Task: estimate the GGA-PBE result for the (001) surface of TbN [Fm-3m] (4.9 Å film).
Answer: average nearest-neighbor distance ⟨d_NN⟩ 2.268 Å, slab thickness between the outermost nuclei 2.368 Å and closest atom–atom distance 2.268 Å

Task: estimate the GGA-PBE result for the (100) BaSrF₄ surface [Pmn2₁, orthorhombic] (4.0-Å-thick slab).
Answer: average nearest-neighbor distance ⟨d_NN⟩ 2.437 Å, slab thickness between the outermost nuclei 2.614 Å and closest atom–atom distance 2.393 Å